First-principles data

## γ-gallium(II) selenide (space group R3m), F_Se, crystallographic site 3a located at 0, 0, 0.29
r2SCAN+rVV10 with HSE06 band edges results
zero phonon line (electron capture at charge 0): 1.03 eV
relaxation energy (electron capture at charge 0): 0.83 eV
mean phonon energy (electron capture at charge 0): 13 meV
lower bound on the Huang Rhys factor (electron capture at charge 0): 64.1
classical barrier to nonradiative capture (electron capture at charge 0): 0.01 eV

## BeAs2 (space group C2/c), Ge_As, site (0.24, 0.31, 0.25), multiplicity 8, Wyckoff letter f
DD-RSH-CAM results
transition level above valence band (0/-1): 0.03 eV
transition level below conduction band (0/-1): 0.98 eV